DFT results

Formula	System	Theory	Remark	Core-level O 1s binding energy (from the vacuum level of the adsorbate-free surface, calibrated to one measured line) [eV]	Core-level O 1s binding-energy shift (relative to the substrate's own line) [eV]	Initial-state part of the O 1s shift (relative to the substrate's own line) [eV]	Final-state (screening) part of the O 1s shift (relative to the substrate's own line) [eV]
amorphous Al2O3 surface at a coverage of 7.2 OH per nm²	O atom (bonded to H and Si, and to Al of the surface) of intact adsorbed SiMe3(OH), coverage 0.90 per nm²	r2SCAN ΔSCF on r2SCAN+rVV10 geometries	its lab check passed, but had no case like this; one small patch, and a learned potential made the glass; the surface is metastable, as it has a lower form	539.08	3.05	2.24	0.81
hydroxylated monoclinic HfO2(001) surface (7.6 bridging OH/nm²)	surface O atom (bonded to 2 Hf, and to Hf of the adsorbate; 0.1 Å below the adsorbate-free surface's top heavy atom; O-Hf 2.05 to 2.15 Å, O-adsorbate Hf 2.03 Å; one of 2 alike) beside the adsorbed product of the step O-H* + O-Hf(NEtMe)3* → (O)2Hf(NEtMe)2* + HNEtMe (earlier: Hf(NEtMe)4 binds at O-H and loses NEtMe as HNEtMe), coverage 0.95 per nm²	r2SCAN ΔSCF on r2SCAN+rVV10 geometries	its lab check passed, but had no case like this; the product may have lower forms	535.03	-0.27	-0.33	0.06
α-cristobalite SiO2(101) with 4.9 single silanols per nm²	surface O atom (bonded to H and Si, and to Hf of the adsorbate; level with the adsorbate-free surface's top heavy atom) beside the adsorbed product of the step O-Hf(OMe)3* + H2S → O-Hf(OMe)2(SH)* + MeOH (earlier: Hf(OMe)4 monomer binds at O-H and loses OMe as MeOH), coverage 0.61 per nm²	r2SCAN ΔSCF on r2SCAN+rVV10 geometries	its lab check passed, but had no case like this; the product may have lower forms	539.38	1.40	1.25	0.15